Computed values

PBEsol on HSE06 geometries predicts that Sr on Hf's site next to Ta on Hf's site in HfO2 (Pca21) (charge -2, spin 1/2, about C1 symmetry, nucleus: Ta with 7 O at 1.90 to 2.30 Å, part of the defect and with the most spin) (remark: transition-metal guests' couplings missed their lab check; the electron may be partly the host's own; the orbital term is left out, and may be large; the isotropic part lacks core polarization) has an axial ¹⁸¹Ta hyperfine coupling b (A∥ = a + 2b) of -67.0 MHz.
HSE06 predicts that the Ta_Zr–Y_Zr complex in monoclinic ZrO2 (charge -1, spin 1/2, about C1 symmetry, nucleus: Ta with 7 O at 2.01 to 2.24 Å, part of the defect and with the most spin) (remark: transition-metal guests' couplings missed their lab check; the orbital term is left out, and may be large; the isotropic part lacks core polarization; in a test radical the isotropic part was over 25% off the all-electron value) has an axial ¹⁸¹Ta hyperfine coupling b (A∥ = a + 2b) of -64.9 MHz.